{"formula": "θ-Al2O3", "sg": "C2/m", "case": "Mg on Al's site next to Si on Al's site, charge 0, C1 symmetry", "xc": "r2SCAN", "mean separation of the defect's silicon atom from 4 neighbouring oxygen atoms [Å]": 1.644, "net spin magnetic moment [μB]": 0}
{"formula": "CH3CH2OH adsorbed on Mo(110) precovered with 1.1 PhMe per nm²", "case": "1.75 nm² cell", "xc": "optB88-vdW//rev-vdW-DF2", "remark": "the same calculation in rev-vdW-DF2 missed its lab check on clean surfaces; the clean surface's cell may differ in width", "ΔE_ads relative to the clean surface (positive = weaker adsorption) [eV]": 0.06}
{"formula": "adsorbed PH₃ on θ-CuAl₂(101) with mixed Al/Cu termination", "xc": "r²SCAN+rVV10//rev-vdW-DF2", "remark": "the same calculation in rev-vdW-DF2 missed its lab check", "adsorption energy ΔE_ads (exothermic negative) [eV]": -0.78}
{"formula": "amorphous ternary oxide containing indium and zinc in a mole ratio of 1 to 3", "case": "Zn atom (bonded to 3 O; to 4 O without the defect; 1.80 Å from the defect) at an O vacancy holding one H (charge -1; as H on metal; the missing O was bonded to 3 In and 1 Zn; nearest metals Zn at 1.8 Å, In at 1.9 Å, Zn at 2.0 Å, In at 2.8 Å and In at 3.7 Å)", "xc": "LAK on r²SCAN geometries", "remark": "such values missed their lab check; a learned potential made the glass; it may ionize in a larger cell; metals trap two of the electrons, and in HSE06 such forms are almost never as stable as charge +1; includes a lasting rearrangement of the glass", "QCC C_Q for Zn-67 [MHz]": 19.8}